Simulation summary

r2SCAN+D4 predicts that HInO2 (Pmn21) (-2.4% biaxial strain in the (001) plane) has an effective mass of electrons of 0.27 m_0. GGA-PBE predicts that Sb2FeGaO6 (R3) (remark: doubtful) has an effective mass of electrons of 4.34 m_0. GGA-PBE predicts that Ti3SiO8 (C2/m) (remark: doubtful) has an effective mass of electrons of 0.93 m_0. GGA-PBE predicts that a nanosheet of CdMnCl₄ (uniaxial ΔL/L0 = -1% along the in-plane direction orthogonal to a shortest lattice vector) (remark: doubtful) has an effective mass of electrons of 1.83 m_0. SCAN predicts that TaNb₂AsO₁₀ (No. 6) has an effective mass of electrons of 0.74 m_0. AM05 predicts that Cd₄SSe₂Te (No. 8) has an effective mass of electrons of 0.07 m_0. GGA-PBEsol gives Sr2ZnWO6 (P21/c) (+0.75% uniaxial strain along [010]) (remark: doubtful) an effective mass of electrons of 1.83 m_0. SCAN predicts that LaYTe₃ (No. 156) has an effective mass of electrons of 0.38 m_0. AM05 predicts that gallium nitride ((0001) biaxial strain, ε = +1%) has an effective mass of electrons of 0.16 m_0. In the lab, unstrained GaN (wurtzite, P63mc) shows an electron mass of 0.2 m_e (at band edge). r2SCAN+rVV10 gives ScGaO3 (C2/c) an effective mass of electrons of 0.47 m_0. GGA-PBEsol predicts that MgZnO2 (Cm) (at 12 GPa) has an effective mass of electrons of 0.28 m_0. GLLB-SC predicts that NbNO (No. 109) (external pressure of 16 GPa) has an effective mass of electrons of 0.43 m_0. DFT-LDA predicts that GeSi3O8 (P3) has an effective mass of electrons of 1.34 m_0. r2SCAN meta-GGA gives CdZnSSe (No. 25) an effective mass of electrons of 0.14 m_0. GGA-PBE predicts that cubic perovskite CsCdF3 (Pm-3m) (+2% biaxial strain in the (111) plane) has an effective mass of electrons of 0.41 m_0. rev-vdW-DF2 gives KBiZr₂O₆ (No. 25) (remark: doubtful) an effective mass of electrons of 1.36 m_0.